DFT results

crystal	symmetry	case	functional	remark	result
CdAt3	C2	I on the At site (site 1 of 4), sublattice concentration 1/24	DFT-PBEsol	-	substitution energy -0.3 eV
In5PAs4	Imm2	(100)-oriented surface, 4.3 Å thin film	DFT-PBEsol	-	electron affinity 3.6 eV
LiAgAl2Se4	I-42m	Cd on the Ag site, sublattice concentration 1/5	DFT-PBEsol	-	substitution energy 0.7 eV
Cd4ZnS4Te	R3m	-	hybrid DFT (HSE06)	-	calculated smallest direct gap 0.562 eV
Ta5Mo4Pt	P4/mmm	(110)-oriented surface, 4.6 Å thin film	DFT-PBEsol	-	work function 4.6 eV
FeIn2Se4 (iron diindium tetraselenide)	I-42m	(101)-oriented surface, 15.4 Å thin film	DFT (LDA)	doubtful: it includes the strain energy of another functional's geometry	surface energy 0.6 J/m²
Sr2CeO4 (distrontium cerium oxide)	Pbam	(010)-oriented surface, 5.1 Å thin film	hybrid DFT (HSE06)	-	calculated smallest direct gap 4.035 eV
Nowotny–Juza LiMgAs	-	-	hybrid DFT (HSE06)	-	bulk modulus 51 GPa